DFT results

P* on Si-terminated tetragonal MoSi2(112) by optB88-vdW//rev-vdW-DF2 (remark: the same calculation in rev-vdW-DF2 missed its lab check; the surface itself rearranges) => ΔE_f [PH3(g)/H2(g) reference] -1.10 eV